Simulation summary

* krypton–tantalum neutral-atom pair in isolation, lowest electronic state found, relative to the separate atoms: scalar-relativistic PBE0 (remark: not checked against measurements) pair interaction energy at an interatomic distance of 0.35 Å 8954.5 eV, pair interaction energy at an interatomic distance of 0.4 Å 6118.6 eV, pair interaction energy at an interatomic distance of 0.45 Å 4316.5 eV, pair interaction energy at an interatomic distance of 0.5 Å 3097.3 eV, pair interaction energy at an interatomic distance of 0.6 Å 1621.9 eV, pair interaction energy at an interatomic distance of 0.7 Å 910.0 eV
* manganese–iodine neutral-atom pair in isolation, lowest electronic state found, relative to the separate atoms: scalar-relativistic PBE0 (remark: not checked against measurements) pair interaction energy at an interatomic distance of 2.2 Å -1.776 eV
* an isolated pair of neutral F and Br atoms, lowest electronic state found, relative to the separate atoms: scalar-relativistic ωB97M-V (remark: not checked against measurements) pair interaction energy at an interatomic distance of 1.6 Å -2.244 eV
* magnesium–rhenium neutral-atom pair in isolation, lowest electronic state found, relative to the separate atoms: scalar-relativistic MP2 (remark: not checked against measurements; lacks spin-orbit coupling, which matters here; less sure, as one determinant describes the pair poorly) pair interaction energy at an interatomic distance of 2.4 Å 1.118 eV, pair interaction energy at an interatomic distance of 2.6 Å 0.617 eV
* phosphorus–platinum neutral-atom pair in isolation, lowest electronic state found, relative to the separate atoms: scalar-relativistic Hartree-Fock (remark: not checked against measurements) pair interaction energy at an interatomic distance of 0.25 Å 10820.5 eV, pair interaction energy at an interatomic distance of 0.3 Å 6919.6 eV, pair interaction energy at an interatomic distance of 0.35 Å 4650.6 eV, pair interaction energy at an interatomic distance of 0.4 Å 3232.7 eV, pair interaction energy at an interatomic distance of 0.45 Å 2291.8 eV, pair interaction energy at an interatomic distance of 0.5 Å 1654.9 eV
* copper–platinum neutral-atom pair in isolation, lowest electronic state found, relative to the separate atoms: scalar-relativistic CCSD(T) (remark: not checked against measurements; lacks spin-orbit coupling, which matters here) pair interaction energy at an interatomic distance of 2 Å -1.546 eV, pair interaction energy at an interatomic distance of 2.2 Å -2.332 eV
* an isolated pair of neutral B and Ge atoms, lowest electronic state found, relative to the separate atoms: scalar-relativistic LDA (remark: not checked against measurements) pair interaction energy at an interatomic distance of 1.4 Å 1.120 eV, pair interaction energy at an interatomic distance of 1.5 Å -0.997 eV, pair interaction energy at an interatomic distance of 1.6 Å -2.260 eV
* an isolated pair of neutral Ag and Hg atoms, lowest electronic state found, relative to the separate atoms: scalar-relativistic LDA (remark: not checked against measurements) pair interaction energy at an interatomic distance of 0.4 Å 8300.5 eV, pair interaction energy at an interatomic distance of 0.45 Å 5783.7 eV, pair interaction energy at an interatomic distance of 0.5 Å 4159.2 eV, pair interaction energy at an interatomic distance of 0.6 Å 2307.1 eV, pair interaction energy at an interatomic distance of 0.7 Å 1329.2 eV, pair interaction energy at an interatomic distance of 0.8 Å 784.4 eV
* an isolated pair of neutral F and Ar atoms, lowest electronic state found, relative to the separate atoms: scalar-relativistic MP2 (remark: not checked against measurements) pair interaction energy at an interatomic distance of 0.35 Å 1063.1 eV, pair interaction energy at an interatomic distance of 0.4 Å 776.9 eV, pair interaction energy at an interatomic distance of 0.45 Å 588.0 eV, pair interaction energy at an interatomic distance of 0.5 Å 450.4 eV, pair interaction energy at an interatomic distance of 0.6 Å 254.7 eV, pair interaction energy at an interatomic distance of 0.7 Å 143.2 eV
* bromine–rubidium neutral-atom pair in isolation, lowest electronic state found, relative to the separate atoms: scalar-relativistic r²SCAN (remark: not checked against measurements) pair interaction energy at an interatomic distance of 2.2 Å -0.982 eV, pair interaction energy at an interatomic distance of 2.4 Å -2.800 eV
* nitrogen–iron neutral-atom pair in isolation, lowest electronic state found, relative to the separate atoms: scalar-relativistic PBE0 (remark: not checked against measurements) pair interaction energy at an interatomic distance of 0.9 Å 28.31 eV, pair interaction energy at an interatomic distance of 1 Å 14.51 eV, pair interaction energy at an interatomic distance of 1.1 Å 6.574 eV, pair interaction energy at an interatomic distance of 1.2 Å 2.114 eV, pair interaction energy at an interatomic distance of 1.3 Å -0.258 eV, pair interaction energy at an interatomic distance of 1.4 Å -1.610 eV
* an isolated pair of neutral Ca and Hf atoms, lowest electronic state found, relative to the separate atoms: scalar-relativistic CCSD(T) (remark: not checked against measurements; lacks spin-orbit coupling, which matters here) pair interaction energy at an interatomic distance of 2.8 Å 0.215 eV
* tin–antimony neutral-atom pair in isolation, lowest electronic state found, relative to the separate atoms: scalar-relativistic LDA (remark: not checked against measurements) pair interaction energy at an interatomic distance of 1.4 Å 48.44 eV, pair interaction energy at an interatomic distance of 1.5 Å 31.05 eV, pair interaction energy at an interatomic distance of 1.6 Å 19.45 eV, pair interaction energy at an interatomic distance of 1.8 Å 6.266 eV, pair interaction energy at an interatomic distance of 2 Å 0.211 eV, pair interaction energy at an interatomic distance of 2.2 Å -2.363 eV
* selenium–mercury neutral-atom pair in isolation, lowest electronic state found, relative to the separate atoms: scalar-relativistic LDA (remark: not checked against measurements) pair interaction energy at an interatomic distance of 0.35 Å 9307.1 eV, pair interaction energy at an interatomic distance of 0.4 Å 6416.4 eV, pair interaction energy at an interatomic distance of 0.45 Å 4528.7 eV, pair interaction energy at an interatomic distance of 0.5 Å 3224.2 eV, pair interaction energy at an interatomic distance of 0.6 Å 1708.1 eV, pair interaction energy at an interatomic distance of 0.7 Å 979.2 eV
* argon–zirconium neutral-atom pair in isolation, lowest electronic state found, relative to the separate atoms: scalar-relativistic CCSD(T) (remark: not checked against measurements) pair interaction energy at an interatomic distance of 1.4 Å 29.71 eV, pair interaction energy at an interatomic distance of 1.5 Å 20.79 eV, pair interaction energy at an interatomic distance of 1.6 Å 14.62 eV, pair interaction energy at an interatomic distance of 1.8 Å 6.988 eV, pair interaction energy at an interatomic distance of 2 Å 3.275 eV, pair interaction energy at an interatomic distance of 2.2 Å 1.585 eV
* argon–thallium neutral-atom pair in isolation, lowest electronic state found, relative to the separate atoms: scalar-relativistic CCSD(T) (remark: not checked against measurements; lacks spin-orbit coupling, which matters here) pair interaction energy at an interatomic distance of 2.8 Å 0.264 eV, pair interaction energy at an interatomic distance of 3 Å 0.101 eV, pair interaction energy at an interatomic distance of 3.25 Å 0.011 eV
* neon–tin neutral-atom pair in isolation, lowest electronic state found, relative to the separate atoms: scalar-relativistic Hartree-Fock (remark: not checked against measurements) pair interaction energy at an interatomic distance of 1.8 Å 2.940 eV, pair interaction energy at an interatomic distance of 2 Å 1.470 eV, pair interaction energy at an interatomic distance of 2.2 Å 0.766 eV, pair interaction energy at an interatomic distance of 2.4 Å 0.407 eV, pair interaction energy at an interatomic distance of 2.6 Å 0.217 eV, pair interaction energy at an interatomic distance of 2.8 Å 0.115 eV
* neon–osmium neutral-atom pair in isolation, lowest electronic state found, relative to the separate atoms: scalar-relativistic r²SCAN (remark: not checked against measurements; lacks spin-orbit coupling, which matters here) pair interaction energy at an interatomic distance of 0.9 Å 128.3 eV, pair interaction energy at an interatomic distance of 1 Å 81.18 eV, pair interaction energy at an interatomic distance of 1.1 Å 51.36 eV, pair interaction energy at an interatomic distance of 1.2 Å 32.49 eV, pair interaction energy at an interatomic distance of 1.3 Å 20.71 eV, pair interaction energy at an interatomic distance of 1.4 Å 13.46 eV
* cadmium–iodine neutral-atom pair in isolation, lowest electronic state found, relative to the separate atoms: scalar-relativistic CCSD(T) (remark: not checked against measurements; less sure, as one determinant describes the pair poorly) pair interaction energy at an interatomic distance of 0.9 Å 465.3 eV
* hydrogen–iridium neutral-atom pair in isolation, lowest electronic state found, relative to the separate atoms: scalar-relativistic r²SCAN (remark: not checked against measurements; lacks spin-orbit coupling, which matters here) pair interaction energy at an interatomic distance of 0.45 Å 180.0 eV, pair interaction energy at an interatomic distance of 0.5 Å 131.2 eV, pair interaction energy at an interatomic distance of 0.6 Å 71.42 eV, pair interaction energy at an interatomic distance of 0.7 Å 39.54 eV, pair interaction energy at an interatomic distance of 0.8 Å 21.65 eV, pair interaction energy at an interatomic distance of 0.9 Å 11.19 eV
* rubidium–cadmium neutral-atom pair in isolation, lowest electronic state found, relative to the separate atoms: scalar-relativistic r²SCAN (remark: not checked against measurements) pair interaction energy at an interatomic distance of 1.3 Å 61.85 eV, pair interaction energy at an interatomic distance of 1.4 Å 42.76 eV, pair interaction energy at an interatomic distance of 1.5 Å 29.94 eV, pair interaction energy at an interatomic distance of 1.6 Å 21.23 eV, pair interaction energy at an interatomic distance of 1.8 Å 11.14 eV, pair interaction energy at an interatomic distance of 2 Å 6.178 eV
* sulfur–tin neutral-atom pair in isolation, lowest electronic state found, relative to the separate atoms: scalar-relativistic ωB97M-V (remark: not checked against measurements) pair interaction energy at an interatomic distance of 0.25 Å 8462.9 eV, pair interaction energy at an interatomic distance of 0.3 Å 5650.2 eV, pair interaction energy at an interatomic distance of 0.35 Å 3889.0 eV, pair interaction energy at an interatomic distance of 0.4 Å 2728.5 eV, pair interaction energy at an interatomic distance of 0.45 Å 1972.7 eV, pair interaction energy at an interatomic distance of 0.5 Å 1466.3 eV
* ruthenium–barium neutral-atom pair in isolation, lowest electronic state found, relative to the separate atoms: scalar-relativistic PBE0 (remark: not checked against measurements) pair interaction energy at an interatomic distance of 1.4 Å 37.73 eV, pair interaction energy at an interatomic distance of 1.5 Å 21.94 eV, pair interaction energy at an interatomic distance of 1.6 Å 11.92 eV, pair interaction energy at an interatomic distance of 1.8 Å 1.841 eV, pair interaction energy at an interatomic distance of 2 Å -1.398 eV, pair interaction energy at an interatomic distance of 2.2 Å -2.228 eV
* an isolated pair of neutral Zr and Xe atoms, lowest electronic state found, relative to the separate atoms: scalar-relativistic Hartree-Fock (remark: not checked against measurements) pair interaction energy at an interatomic distance of 2.4 Å 2.652 eV, pair interaction energy at an interatomic distance of 2.6 Å 1.380 eV, pair interaction energy at an interatomic distance of 2.8 Å 0.744 eV, pair interaction energy at an interatomic distance of 3 Å 0.430 eV, pair interaction energy at an interatomic distance of 3.25 Å 0.247 eV
* an isolated pair of neutral Sc and Os atoms, lowest electronic state found, relative to the separate atoms: scalar-relativistic LDA (remark: not checked against measurements) pair interaction energy at an interatomic distance of 0.3 Å 8990.4 eV, pair interaction energy at an interatomic distance of 0.35 Å 6010.3 eV, pair interaction energy at an interatomic distance of 0.4 Å 4117.7 eV, pair interaction energy at an interatomic distance of 0.45 Å 2883.3 eV, pair interaction energy at an interatomic distance of 0.5 Å 2070.2 eV, pair interaction energy at an interatomic distance of 0.6 Å 1136.4 eV
* calcium–xenon neutral-atom pair in isolation, lowest electronic state found, relative to the separate atoms: scalar-relativistic ωB97M-V (remark: not checked against measurements) pair interaction energy at an interatomic distance of 1.2 Å 97.36 eV, pair interaction energy at an interatomic distance of 1.3 Å 70.11 eV, pair interaction energy at an interatomic distance of 1.4 Å 51.43 eV, pair interaction energy at an interatomic distance of 1.5 Å 37.53 eV, pair interaction energy at an interatomic distance of 1.6 Å 27.36 eV, pair interaction energy at an interatomic distance of 1.8 Å 14.72 eV
* an isolated pair of neutral K and Se atoms, lowest electronic state found, relative to the separate atoms: scalar-relativistic r²SCAN (remark: not checked against measurements) pair interaction energy at an interatomic distance of 0.2 Å 11802.1 eV, pair interaction energy at an interatomic distance of 0.25 Å 7205.0 eV, pair interaction energy at an interatomic distance of 0.3 Å 4679.9 eV, pair interaction energy at an interatomic distance of 0.35 Å 3217.4 eV, pair interaction energy at an interatomic distance of 0.4 Å 2316.5 eV, pair interaction energy at an interatomic distance of 0.45 Å 1687.2 eV
* potassium–iridium neutral-atom pair in isolation, lowest electronic state found, relative to the separate atoms: scalar-relativistic r²SCAN (remark: not checked against measurements; lacks spin-orbit coupling, which matters here) pair interaction energy at an interatomic distance of 1 Å 139.3 eV, pair interaction energy at an interatomic distance of 1.1 Å 86.98 eV, pair interaction energy at an interatomic distance of 1.2 Å 54.58 eV, pair interaction energy at an interatomic distance of 1.3 Å 33.95 eV, pair interaction energy at an interatomic distance of 1.4 Å 20.69 eV, pair interaction energy at an interatomic distance of 1.5 Å 12.24 eV
* scandium–xenon neutral-atom pair in isolation, lowest electronic state found, relative to the separate atoms: scalar-relativistic PBE0 (remark: not checked against measurements) pair interaction energy at an interatomic distance of 0.25 Å 11457.3 eV, pair interaction energy at an interatomic distance of 0.3 Å 7383.5 eV, pair interaction energy at an interatomic distance of 0.35 Å 4990.9 eV, pair interaction energy at an interatomic distance of 0.4 Å 3516.0 eV, pair interaction energy at an interatomic distance of 0.45 Å 2563.3 eV, pair interaction energy at an interatomic distance of 0.5 Å 1907.9 eV
* an isolated pair of neutral He and Ir atoms, lowest electronic state found, relative to the separate atoms: scalar-relativistic CCSD(T) (remark: not checked against measurements) pair interaction energy at an interatomic distance of 0.1 Å 9429.7 eV, pair interaction energy at an interatomic distance of 0.125 Å 6432.2 eV, pair interaction energy at an interatomic distance of 0.15 Å 4582.4 eV, pair interaction energy at an interatomic distance of 0.2 Å 2532.7 eV, pair interaction energy at an interatomic distance of 0.25 Å 1541.2 eV, pair interaction energy at an interatomic distance of 0.3 Å 1010.1 eV
* argon–tungsten neutral-atom pair in isolation, lowest electronic state found, relative to the separate atoms: scalar-relativistic LDA (remark: not checked against measurements; lacks spin-orbit coupling, which matters here) pair interaction energy at an interatomic distance of 1 Å 138.5 eV, pair interaction energy at an interatomic distance of 1.1 Å 89.36 eV, pair interaction energy at an interatomic distance of 1.2 Å 58.80 eV, pair interaction energy at an interatomic distance of 1.3 Å 38.99 eV, pair interaction energy at an interatomic distance of 1.4 Å 25.57 eV, pair interaction energy at an interatomic distance of 1.5 Å 16.64 eV
* helium–chlorine neutral-atom pair in isolation, lowest electronic state found, relative to the separate atoms: scalar-relativistic ωB97M-V (remark: not checked against measurements) pair interaction energy at an interatomic distance of 1.2 Å 6.071 eV, pair interaction energy at an interatomic distance of 1.3 Å 4.318 eV, pair interaction energy at an interatomic distance of 1.4 Å 3.058 eV, pair interaction energy at an interatomic distance of 1.5 Å 2.155 eV, pair interaction energy at an interatomic distance of 1.6 Å 1.511 eV, pair interaction energy at an interatomic distance of 1.8 Å 0.726 eV